Computed values

With ωB97M-V//r2SCAN+rVV10, we obtain for bis(N,N'-diisopropylacetamidinato)magnesium adsorbed on α-cristobalite SiO2(101) with 4.9 single silanols per nm² (coverage 0.61 per nm², intact) (remark: the same calculation in r2SCAN+rVV10 missed its lab check; at best metastable, as a reacted form is lower in r2SCAN+rVV10) an electronic adsorption energy ΔE_ads, exothermic negative of -1.55 eV.